{"formula": "La1 Sb1 Sc1", "sg": "P4/nmm, No. 129", "xc": "r2SCAN+rVV10", "calculated density [g/cc]": 5.96, "cohesive energy [eV/atom]": 4.78, "density of states at the Fermi level [per eV per atom]": 0.92}
{"formula": "H–Si–Si(O)–OH surface dimer under −1.7% strain", "xc": "VASP (PBE, initial state)", "O 1s binding energy shift [eV]": -0.17, "Si 2p core-level shift of the right atom [eV]": 0.70}
{"formula": "ZnTe grown at 1000 °C (anion share 0.3) with P at a doping level of 10^19.2 cm⁻³", "xc": "HSE (33% exchange) defect energies with mass action", "log₁₀ of the hole density in cm⁻³": 19.20, "log10 of the compensating charge density in e/cm³": 16.88, "solute supersaturation Δμ [eV]": -0.182}
{"formula": "P2 Ra2 Zn1(1 0 0) slab", "sg": "Ibam, No. 72", "xc": "HSE06, with the vacuum from r2SCAN+rVV10", "HSE06 ionization potential [eV]": 2.54, "HSE06 electron affinity [eV]": 1.27}
{"formula": "Ca1 Cu2", "sg": "Imma, No. 74", "xc": "r2SCAN", "calculated density [g/cc]": 5.09, "decomposition energy (negative if stable) [meV atom⁻¹]": 21, "cohesive energy [eV/atom]": 3.38, "density of states at the Fermi level [per eV per atom]": 0.36}
{"formula": "K1 Na2 O4 V1", "sg": "I-42m, No. 121", "xc": "HSE06", "calculated electronic band gap [eV]": 5.55}
{"formula": "TlZnAsS3", "sg": "Cmce", "xc": "r2SCAN+rVV10", "ΔEf [eV/atom]": -0.53}
{"formula": "Ac4 P1 Rh3", "sg": "Pm-3m, No. 221", "xc": "PBEsol, harmonic", "lowest non-acoustic phonon frequency at Γ using the PBEsol functional (negative values denote imaginary modes) [cm-1]": 36, "PBEsol wavenumber of the highest mode at q = 0 with no LO-TO correction [cm-1]": 231, "lowest cell-doubling zone-boundary phonon frequency from PBEsol (imaginary frequencies given as negative) [cm-1]": 28, "largest imaginary phonon frequency from PBEsol (shown as negative, 0 if none) [cm-1]": 0, "ω_max (PBEsol phonons) [cm-1]": 254, "centroid of the PBEsol phonon density of states [cm-1]": 95}
{"formula": "LiZn2GaO4", "sg": "Pmn21", "xc": "r2SCAN", "ΔEf [eV/atom]": -1.93}
{"formula": "Al3 Na3 O16 P4", "sg": "P-1, No. 2", "xc": "r2SCAN", "ΔEf [eV/atom]": -2.70}
{"formula": "Cs1 Ni4 S4", "sg": "R-3m, No. 166", "xc": "PBE", "net magnetic moment μ [μ_B/atom]": 0.00}
{"formula": "3-fold VO beside the dopant in Sr-doped HfO2 (4 nm) on SiO2 (2.7 nm)", "xc": "VASP (HSE06 single points, Freysoldt)", "binding energy [eV]": 1.96, "MW [V]": 3.17, "common logarithm of the retention lifetime in seconds": 3.03, "log10 of the erase time in seconds": -2.81}
{"formula": "Ir2PdPt2", "sg": "I4/mmm", "xc": "r2SCAN", "ΔEf [eV/atom]": -0.01}
{"formula": "LaRuPO", "sg": "P4/nmm", "xc": "r2SCAN", "cell volume per atom [A^3/atom]": 17.4}
{"formula": "In1 Pd1(1 1 0) slab", "sg": "Pm-3m, No. 221", "xc": "learned potential, on a structure that it relaxed and DFT didn't", "ΔE_ads of C* (MLFF energy, MLFF-optimised geometry) [eV]": 4.47, "energy of adsorption of CH3 from a machine-learning force field (MLFF) at the MLFF-relaxed geometry [eV]": 1.14, "carbon adsorption energy minus CH3 adsorption energy, relaxed and evaluated with a machine-learning interatomic potential [eV]": 3.32}
{"formula": "KCu5Te4", "sg": "I4mm", "xc": "r2SCAN+rVV10", "calculated density [g/cc]": 6.50, "decomposition energy (negative if stable) [meV atom⁻¹]": 18, "cohesive energy [eV/atom]": 3.42, "density of states at the Fermi level [per eV per atom]": 0.38}
{"formula": "trisodium phosphate", "sg": "P-42_1c, No. 114", "xc": "r2SCAN", "calculated electronic band gap [eV]": 5.10}
{"formula": "Mg2 Ni3 P1", "sg": "R-3m, No. 166", "xc": "r2SCAN", "ΔEf [eV/atom]": -0.48}
{"formula": "B3 Ir1 S3(1 0 0) slab", "sg": "Cmc2_1, No. 36", "xc": "G₀W₀@r2SCAN, with the vacuum from r2SCAN", "ionization energy (G0W0) [eV]": 6.57, "electron affinity χ at the G_0W_0 level [eV]": 3.24}
{"formula": "lead iodide", "sg": "Pmmn, No. 59", "xc": "r2SCAN", "optical dielectric constant calculated with r2SCAN": 5.88, "measured": "PbI2 (2H, P-3m1): electronic permittivity 6.1 (in the basal plane)"}
{"formula": "Al6 Tb2 Th1", "sg": "I4_1/amd, No. 141", "xc": "r2SCAN", "cell volume per atom [A^3/atom]": 20.8}
{"formula": "Al1 Ni2 Pu1", "sg": "R-3m, No. 166", "xc": "r2SCAN", "ΔEf [eV/atom]": -0.29}
{"formula": "Si: silicon with 1 B and 3 O added, and 1 Si removed, in charge state −1, structure 6a2f20", "xc": "Our DFT code (PBEsol)", "energy change from the start [eV]": -1.39}
{"formula": "Th2Ge", "sg": "I4/mcm", "case": "(211) surface", "xc": "PBE", "surface energy γ [J/m2]": 1.25}